Computed values

At the PBE level, a La substitutional on Ba (La_Ba) in tetragonal BaMn₂Sb₂ [I4/mmm] (site fraction 1/5) (remark: doubtful: it includes the strain energy of another functional's geometry) shows a substitutional energy of 0.9 eV. At the PBEsol level, a Ba substitutional on K (Ba_K) in tetragonal CsKH₂F₄ [I422] (site fraction 1/4) shows a substitutional energy of 0.6 eV. According to MACE-MPA-0 (machine-learned potential), a B substitutional on Si (B_Si) (site 4 of 5) in 15R-carborundum [R3m] (site fraction 1/20) has a substitutional energy of 1.6 eV. According to PBEsol, a Bi substitutional on Ge (Bi_Ge) in trigonal GeSi₄C [P3m1] (1 in every 4, with -2% equibiaxial strain parallel to (0001) in the ordered crystal's frame) has a substitutional energy of 1.9 eV. At the TPSS level, a Te substitutional on Se (Te_Se) in trigonal TiSnS₃Se [P3m1] (site fraction 1/4) (remark: doubtful: it includes the strain energy of another functional's geometry) shows a substitutional energy of 0.5 eV. At the optB86b-vdW level, a Sb substitutional on Se (Sb_Se) (site 1 of 4) in orthorhombic NbWMo₂Se₈ [Pmm2] (site fraction 1/16) (remark: doubtful: it includes the strain energy of another functional's geometry) shows a substitutional energy of 1.8 eV. According to LDA, O substituting for N in Ca2InN [P21/m] (1 in 8) (remark: doubtful: it includes the strain energy of another functional's geometry) has a substitutional energy of -4.2 eV. At the SCAN level, a Mg substitutional on In (Mg_In) (next to 1 As and 3 Sb) in trigonal In₃AsSb₂ [P3m1] (site fraction 1/12) (remark: doubtful: it includes the strain energy of another functional's geometry) shows a substitutional energy of 0.0 eV. According to PBEsol, a Sn substitutional on As (Sn_As) (next to 4 Al) in monoclinic InGaAl₄As₆ [P2] (site fraction 1/12) has a substitutional energy of 2.0 eV. At the PET-MAD-S 1.6 (machine-learned potential) level, a Pb substitutional on In (Pb_In) (next to 4 As) in orthorhombic In₂AlAs₂Sb [Imm2] (site fraction 1/10) shows a substitutional energy of 1.2 eV. According to LDA, a Sb substitutional on S (Sb_S) (site 4 of 5) in a sheet of Nb₂W₂MoS₁₀ (site fraction 1/20) (remark: doubtful: it includes the strain energy of another functional's geometry) has a substitutional energy of 2.7 eV. According to r2SCAN, an Al substitutional on Sn (Al_Sn) (site 2 of 2) in monoclinic Cu₂Cd₃Sn₃O₈ [C2] (site fraction 1/6) has a substitutional energy of -2.4 eV. According to PET-OMat-S (machine-learned potential), a Nb substitutional on W (Nb_W) in hexagonal ordered Mo₀.₅W₀.₅S₂ [P6̄m2] (1-in-4 doping, with +1.6% equibiaxial strain parallel to (0001)) (remark: doubtful: it includes the strain energy of another functional's geometry) has a substitutional energy of -0.8 eV. According to LDA, a Sn substitutional on Ge (Sn_Ge) in monoclinic ordered Ge₀.₁₂₅Si₀.₈₇₅ [Pm] (site fraction 1/4) has a substitutional energy of 0.5 eV. At the r2SCAN level, a Sn substitutional on Ge (Sn_Ge) (site 2 of 2) in trigonal Ge₂PbC₃ [P3m1] (site fraction 1/8) shows a substitutional energy of 0.4 eV. According to PET-OMat-S (machine-learned potential), a Mn substitutional on Ir (Mn_Ir) in A15 V₃Ir (site fraction 1/8) has a substitutional energy of 1.4 eV. According to PBEsol+D3(BJ), a Zn substitutional on Ga (Zn_Ga) (site 2 of 2) in trigonal Ga₂AlP₃ [P3m1] (site fraction 1/8) (remark: doubtful: it includes the strain energy of another functional's geometry) has a substitutional energy of 1.0 eV. At the PBE level, a Ta substitutional on W (Ta_W) in trigonal WMoSe₂Te₂ [P3m1] (1-in-4 doping, with +2.25% equibiaxial strain parallel to (0001)) (remark: doubtful: it includes the strain energy of another functional's geometry) shows a substitutional energy of -0.8 eV. According to PET-OMAD-S (machine-learned potential), Cd substituting for Al (6-fold site) in delta-Pd2Al3 [P-3m1] (1 in 18) has a substitutional energy of 1.2 eV. According to LDA, a Sn substitutional on Ga (Sn_Ga) (6-fold site) in alpha-Ga₄GeO₈ (site fraction 1/8) (remark: doubtful: it includes the strain energy of another functional's geometry) has a substitutional energy of 2.4 eV. At the rVV10 level, a Sb substitutional on Nb (Sb_Nb) (next to 4 S and 2 Se) in orthorhombic NbWSSe₃ [Pmm2] (site fraction 1/4) shows a substitutional energy of 4.4 eV. At the PBEsol level, an I substitutional on Te (I_Te) (site 3 of 6) in a sheet of BiSb₃Te₆ (site fraction 1/18) shows a substitutional energy of -0.2 eV. According to PBEsol, a Nb substitutional on Zr (Nb_Zr) in orthorhombic HfSnZr₂O₆S₂ [Fmm2] (site fraction 1/4) (remark: doubtful) has a substitutional energy of 2.7 eV. At the r2SCAN level, Hg substituting for Al in SrLaAlO4 [I4mm] (1 in 5) shows a substitutional energy of 10.8 eV. According to PBEsol, a N substitutional on C (N_C) in α-Ti₃C₂Si (site fraction 1/16) has a substitutional energy of -2.1 eV. According to r2SCAN, a Sc substitutional on La (Sc_La) in monoclinic Ba₂LaNbO₆ [C2/m] (site fraction 1/4) (remark: doubtful: it includes the strain energy of another functional's geometry) has a substitutional energy of -0.7 eV. According to LDA, a Pt substitutional on Pd (Pt_Pd) in monoclinic palladium diarsenide [C2/c] (site fraction 1/18) has a substitutional energy of -0.2 eV. At the PBE level, a Bi substitutional on Mn (Bi_Mn) (next to 1 Mg, 1 Mn and 6 Te) in trigonal MgMn₂Te₃ [P3̄m1] (site fraction 1/12) shows a substitutional energy of 0.9 eV. At the PET-OMat-S (machine-learned potential) level, a Mn substitutional on Nb (Mn_Nb) (3-fold site) in rhombohedral Ta₂Nb₂C₃ [R3m] (site fraction 1/8) shows a substitutional energy of 1.1 eV. At the PBEsol level, Br substituting for S in rhombohedral Cr2S3 [R-3] (1 in 18) shows a substitutional energy of 0.6 eV. At the PET-OMAD-S (machine-learned potential) level, a Nb substitutional on Ta (Nb_Ta) in hexagonal TiTaSi₂ [P6̄m2] (site fraction 1/9) (remark: doubtful) shows a substitutional energy of -0.1 eV. According to PBEsol, a B substitutional on Si (B_Si) in trigonal ordered Si₀.₅Ge₀.₅ [P3m1] (site fraction 1/18) (remark: doubtful) has a substitutional energy of 0.6 eV.